Computed values

Formula & Space group & System & Method & Remark & Result \\
\hline
single gas-phase pair of neutral I and W atoms & - & collision treated classically, repulsive wall only, lowest state found, as a function of relative translational energy & scalar-relativistic PBE0 & not checked against measurements & σMT(E = 100 eV) 5.87 Å²; σMT(E = 300 eV) 3.77 Å²; σMT(E = 1000 eV) 2.14 Å²; σMT(E = 3000 eV) 1.20 Å² \\
amorphous SiO₂ surface bearing 4.1 OH groups per nm² & - & reaction O-H* + Mo(NMe2)4 → O-Mo(NMe2)3* + HNMe2 (Mo(NMe2)4 = tetrakis(dimethylamido)molybdenum), 1.45 nm² supercell & optB88-vdW//r2SCAN+rVV10 & not checked against measurements; one patch of a glass that a learned potential made; the slab has a lower form & E(separated products) − E(separated reactants) -1.35 eV \\
clean p(2×2)-reconstructed Si(100) surface with asymmetric dimers & - & band of the N-C stretch of CH3 bonded to N (mixed with the rock of CH3 bonded to N; N-C stretch of CH2 bonded to C and N; the higher in wavenumber of 2 such; one mode per cell) at the reacting site after the step Hf(NEtMe)4 → Hf(NEtMe)3* + NEtMe*, cell area 1.2 nm² & r2SCAN+rVV10 & not checked against measurements; this method's intensities are noisy on Si and Ge, and weak ones by twofold or more; the product may have lower forms & IR intensity per cell from the dynamic dipole normal to the surface 1.8 km/mol \\
bare (110)-oriented molybdenum surface & - & O atom (in CH3OS; bonded to S, and to Mo of the surface) of reacted MeSO3H (split into CH3OS (on Mo), O (on Mo) and OH (on Mo)), adsorbed at a surface density of 0.89 × 10¹⁴ per cm² & r2SCAN on r2SCAN+rVV10 geometries & other products may be lower & initial-state Bader charge of O (no core hole) -1.20 e; net Bader charge of the core-ionized oxygen atom, core-hole charge included -0.78 e; ΔN_Bader of the adsorbate (core-hole state minus ground state, overestimates charge transfer) 0.78 \\
hydroxylated monoclinic ZrO2(-111), with 4.5 bridging OH per nm² & - & MoO2Cl2 adsorbed on a full inhibitor layer of butanethiol (bound by BuSH + OH* → C4H9S* + H2O; 3.0 per nm²), less one molecule per cell,, 1.33 nm² cell, gas at 10 Pa & transition-state theory on rev-vdW-DF2//r2SCAN+rVV10 & not checked against measurements; with estimated vibrations & common logarithm of the fraction of sites occupied by the intact molecule at equilibrium at 400 °C, disregarding reactions -0.4 \\
SiMe3Cl adsorbed on hydroxylated monoclinic HfO2(001), with 7.6 bridging OH per nm² & - & coverage 0.95 per nm², reacted: split into SiC3H9 (on O) and Cl (on Hf), 1 Si-Cl bond opened & HSE06-D3//r2SCAN+rVV10 & not checked against measurements; other products may be lower & reactive chemisorption energy, gas-phase reference (negative = exothermic) -1.52 eV \\
Ru atom inserted into amorphous GeSe₂ & - & defect charge +2, EF at mid-gap, mean over cells (lowest-energy site in each) & HSE06 on r2SCAN geometries & not checked against measurements; a learned potential made the glass; the guest binds to a flaw of the glass in some cells & solution energy with a gas-phase Ru atom as reference -4.80 eV \\
[TaO(C₂H₄NO₂)(OH)₂(H₂O)] (solvent: water) & - & distorted octahedral, singlet, ligand bound by 1 amine N and 1 carboxyl O; ligand, in any protonation state: glycinate & B3LYP-D4/C-PCM with no outer waters & - & highest ν_harm 3826 cm^-1 \\
amorphous mixed oxide of indium, gallium and zinc in the atomic proportions 3:2:1 & - & O atom (bonded to 1 In, 1 Ga and 1 Zn; 2.81 Å from the defect) at an O vacancy holding one H (charge +1; as H on metal; the missing O was bonded to 2 In, 1 Ga and 1 Zn; nearest metals Ga at 1.9 Å, Zn at 2.5 Å, In at 2.7 Å, In at 3.1 Å and In at 3.6 Å) & LAK on r2SCAN geometries & such values missed their lab check; a learned potential made the glass & ¹⁷O QCC (C_Q) 5.30 MHz \\
t-phase ZrO₂ (P42/nmc) with 12.5% Y (cation-site basis) and 3.12% compensating O vacancies (O-site basis) & - & relaxed lattice parameters and positions (zero stress), one Zr₂₈Y₄O₆₂ SQS, no configurational averaging & LDA & the same calculation in r2SCAN+rVV10 missed its lab check & mean static relative permittivity at constant strain 32.2; lowest principal low-frequency permittivity at constant strain, electronic plus ionic 26.7; ε2^S (static, ε1^S ≤ ε2^S ≤ ε3^S, principal values) 34.2; greatest principal value of the static relative permittivity tensor at zero strain change 35.8 \\
α-aluminum(III) oxide & R3̄c, #167 & (C_Al–Oᵢ) defect complex, charge +1, C1 symmetry, local vibrational mode: the 2nd highest of 4, shared by the defect's C and O & r2SCAN & - & kinetic energy distribution (KED) fraction for the C atom in the defect 0.70; kinetic energy distribution (KED) fraction for the O atom in the defect 0.15; mode kinetic energy fraction on O at 1.41 Å from the defect's C 0.04; mode kinetic energy fraction on O at 1.38 Å from the defect's C 0.02; mode kinetic energy fraction on O at 1.42 Å from the defect's C 0.02; angle between the c axis and the displacement of the defect C atom 50 deg \\
orthorhombic (Pca2_1) Hf₀.₅Zr₀.₅O₂(111) ferroelectric capacitor with Mo-terminated MoN(0001) electrodes at zero bias & - & 6 cation planes thick, ordered alloy, NiAs-type MoN strained to fit the film, abrupt single-domain model, polarization counted from cubic fluorite, at the interface that the polarization points toward & r2SCAN+rVV10 & not checked against measurements; the electrode is strained by up to 5.4% & areal density of contacts between hafnium in the film and molybdenum in the electrode 17.7 per nm²; minimum distance between Hf in the film and Mo in the electrode 2.90 Å; average contact length d_avg from hafnium in the film to molybdenum in the electrode 3.34 Å \\
amorphous InGaZnO₄ bearing 6.9 OH groups per square nanometer & - & F atom (no bond to the surface; accepting an H bond from O) of reacted NF3 (split into FNO (with O from the slab, with no bond to the surface), F (on Ga and Zn) and F (on Ga)), adsorbed at a surface density of 0.86 × 10¹⁴ per cm² & PBEsol ΔSCF on r2SCAN+rVV10 geometries & not checked against measurements; one small patch, and a learned potential made the glass; the surface is metastable, as it has a lower form; other products may be lower; less sure, as electrons probably drifted into a level that the hole pulls down & F 1s core-level shift (CLS) from the line of F bound to N in gas-phase NF₃ -5.52 eV \\
amorphous mixed oxide of indium, gallium and zinc in the atomic proportions 1:1:2 & - & O atom (of those within 4 Å) whose 1s level changes most at interstitial H (charge -1) & r2SCAN ΔSCF & not checked against measurements; a learned potential made the glass; without the cell's charged background, about 0.2 eV higher per unit of positive charge; some sites include a lasting rearrangement of the glass; most sites probably have a lower form & O 1s ⟨ΔEb⟩ over 21 sites (zero at the mean O binding energy of the film without defects) -0.18 eV; O 1s core-level shift (CLS) from the mean O 1s BE of the defect-free film, minimum across 21 sites -0.80 eV; O 1s chemical shift with respect to the average O 1s binding energy in the defect-free film, highest of 21 sites 0.45 eV; ΔBE(O 1s) vs. the defect-free film's O mean, avg. of the 5 sites bonded to 2 In + 2 Zn -0.27 eV; ΔEB(O 1s) relative to the O average in the defect-free film (mean of the 4 sites coordinated to 1 In, 1 Ga and 2 Zn) 0.13 eV \\
cleavage of the Sc(NH₂)–NH₂ bond in gas-phase Sc(NH₂)₂ & - & - & B2GP-PLYP-D3(BJ)//ωB97X-D3(BJ) & not checked against measurements; spin-contaminated & 0 K bond dissociation energy 3.95 eV \\
gaseous Nb(NMe2) & - & name: (dimethylamido)niobium & binary-encounter-Bethe (BEB) theory on Hartree-Fock orbitals with an ωB97M-V threshold & not checked against measurements; Hartree-Fock's electronic state may differ from DFT's & 8 eV total electron ionisation (EI) cross-section 0.702 Å²; 10 eV total electron ionisation (EI) cross-section 1.86 Å²; 12 eV total electron ionisation (EI) cross-section 3.10 Å²; 15 eV total electron ionisation (EI) cross-section 4.84 Å²; 20 eV total electron ionisation (EI) cross-section 7.69 Å²; 30 eV total electron ionisation (EI) cross-section 11.3 Å² \\